crystal, space group, functional, remark, result
Al3BP4, Cm, PET-OMAD-S (machine-learned potential), -, G_H 49.62 GPa; E_Hill 126.4 GPa; frequency of the highest optical mode at Γ in the computed cell 593.9 cm⁻¹; mixing energy relative to BP and AlP in the P63mc structure 176.6 meV/atom; isotropic Poisson ratio (VRH) 0.274; Vickers hardness H_V from an empirical formula 7.492 GPa
K2RbSc3Se6, Cm, DFT (PBEsol), -, G_H 25.51 GPa; E_Hill 63.90 GPa; isotropic Poisson ratio (VRH) 0.253; polycrystalline P-wave velocity 4.319 km/s; v_t (polycrystal) 2.485 km/s
Hf2ZrTa3Mn6, Cmmm, SevenNet-l3i5 (machine-learned potential), -, G_H 22.57 GPa; E_Hill 64.92 GPa; frequency of the highest optical mode at Γ in the computed cell 211.9 cm⁻¹; mixing energy relative to HfTaMn2 and ZrTaMn2 in the P4/mmm structure 0.737 meV/atom; isotropic Poisson ratio (VRH) 0.438; polycrystalline P-wave velocity 4.159 km/s
InAl3Sb2As2, P3m1, PET-MAD-S 1.6 (machine-learned potential), -, G_H 29.19 GPa; E_Hill 74.82 GPa; elastic stiffness constant C11 95.80 GPa; elastic stiffness constant C12 39.40 GPa; elastic stiffness constant C13 30.72 GPa; elastic stiffness constant C33 121.9 GPa
K3H2Cl, P-3m1, PBEsol+D3(BJ)-ATM, -, G_H 11.04 GPa; E_Hill 27.22 GPa; elastic stiffness constant C11 29.93 GPa; elastic stiffness constant C12 9.42 GPa; elastic stiffness constant C13 11.55 GPa
ZnInGa3, Cm, PET-OMAD-S (machine-learned potential), -, G_H 14.86 GPa; E_Hill 40.90 GPa; isotropic Poisson ratio (VRH) 0.377; polycrystalline P-wave velocity 3.337 km/s; v_t (polycrystal) 1.485 km/s; elastic Debye temperature θ_D 186.3 K
Hf3Zr2TiAu3Cu3, Cmm2, SevenNet-0 (machine-learned potential), -, G_H 20.01 GPa; E_Hill 57.03 GPa; frequency of the highest optical mode at Γ in the computed cell 193.9 cm⁻¹; mixing energy relative to HfTiAuCu and HfZrAuCu in the P4mm structure 6.758 meV/atom; isotropic Poisson ratio (VRH) 0.425; polycrystalline P-wave velocity 3.581 km/s
Ag8SF6, R-3, DFT (PBEsol), -, G_H 8.13 GPa; E_Hill 23.54 GPa; elastic stiffness constant C11 88.17 GPa; elastic stiffness constant C12 74.14 GPa; elastic stiffness constant C13 68.90 GPa; elastic stiffness constant C33 76.99 GPa
FrOsF6, R-3, HISS, -, G_H 4.94 GPa; E_Hill 11.63 GPa; elastic stiffness constant C11 13.50 GPa; elastic stiffness constant C12 0.37 GPa; elastic stiffness constant C13 1.93 GPa; elastic stiffness constant C33 19.88 GPa
Ti2Ru3Bi2, R3m, PET-MAD-S 1.6 (machine-learned potential), -, G_H 66.28 GPa; E_Hill 175.8 GPa; elastic stiffness constant C11 264.1 GPa; elastic stiffness constant C12 127.5 GPa; elastic stiffness constant C13 120.9 GPa; elastic stiffness constant C33 247.7 GPa
TiMo2Ga9, Fmmm, HSE06 hybrid DFT, doubtful: the cell is unstable against strain in DFT, G_H 82.65 GPa; E_Hill 206.9 GPa; isotropic Poisson ratio (VRH) 0.252; polycrystalline P-wave velocity 5.587 km/s; v_t (polycrystal) 3.219 km/s; elastic Debye temperature θ_D 431.1 K
KCdP, P-6m2, DFT (PBEsol), -, G_H 19.78 GPa; E_Hill 49.62 GPa; elastic stiffness constant C11 101.5 GPa; elastic stiffness constant C12 42.20 GPa; elastic stiffness constant C13 6.68 GPa
CsMgSbCl6, P312, DFT (PBEsol), -, G_H 5.33 GPa; E_Hill 14.35 GPa; elastic stiffness constant C11 27.72 GPa; elastic stiffness constant C12 16.71 GPa; elastic stiffness constant C13 10.79 GPa
Zn2In, Cmcm, HSE12, doubtful: the cell is unstable against strain in DFT, G_H 19.90 GPa; E_Hill 53.65 GPa; isotropic Poisson ratio (VRH) 0.348; polycrystalline P-wave velocity 3.426 km/s; v_t (polycrystal) 1.655 km/s; elastic Debye temperature θ_D 208.6 K
NbMo4Si, Amm2, PET-OMat-S (machine-learned potential), -, G_H 48.20 GPa; E_Hill 134.6 GPa; frequency of the highest optical mode at Γ in the computed cell 280.5 cm⁻¹; mixing energy relative to Nb5Si and Mo5Si in the Cmmm structure -2.328 meV/atom; isotropic Poisson ratio (VRH) 0.397; polycrystalline P-wave velocity 5.607 km/s
Ca2Au3, P-3m1, PET-MAD-S 1.6 (machine-learned potential), -, G_H 8.03 GPa; E_Hill 22.81 GPa; elastic stiffness constant C11 60.95 GPa; elastic stiffness constant C12 52.76 GPa; elastic stiffness constant C13 26.29 GPa; elastic stiffness constant C33 95.91 GPa